orthorhombic CrMoPt<sub>2</sub>Ni<sub>12</sub> (No. 65) (sheared by +4.5% between the [001] and [010] axes) was studied in PBEsol+DMFT, where its calculated band-gap energy equals 0.00 eV. Within HSE06, tetragonal CaMnSb<sub>2</sub> (No. 129) is found to have a calculated band-gap energy of 0.00 eV. Within PBEsol, tetragonal Mn<sub>2</sub>Fe<sub>5</sub>In (No. 139) is found to have a calculated band-gap energy of 0.00 eV. Within HSEsol, trigonal NbMoCdC (No. 164) is found to have a calculated band-gap energy of 0.00 eV. Within HSE06, Sr2Ca2SiGe (Imma) (-3% biaxial strain in the (001) plane) is found to have a calculated band-gap energy of 0.65 eV. trigonal Cd<sub>4</sub>S<sub>2</sub>SeTe (No. 156) (uniaxial strain ∥ [0001]: -2%) was studied in LDA, where its calculated band-gap energy equals 0.00 eV. Within HSE06, trigonal Sc<sub>3</sub>Ni<sub>2</sub>Cu (No. 164) is found to have a calculated band-gap energy of 0.00 eV. trigonal LaLuAl<sub>2</sub>O<sub>6</sub> (No. 164) (P = 5 GPa) was studied in r2SCAN, where its calculated band-gap energy equals 4.09 eV. La3In2Ga (P-3m1) (-0.8% biaxial strain in the (11-20) plane) was studied in LDA, where its calculated band-gap energy equals 0.00 eV. Within HSE06, Tl3NaS2 (P-4m2) is found to have a calculated band-gap energy of 0.00 eV. tetragonal Sr<sub>2</sub>PtAuIn<sub>12</sub> (No. 139) was studied in r2SCAN, where its calculated band-gap energy equals 0.00 eV. Within SCAN, trigonal Cd<sub>2</sub>SnSSe<sub>2</sub> (No. 164) is found to have a calculated band-gap energy of 0.00 eV.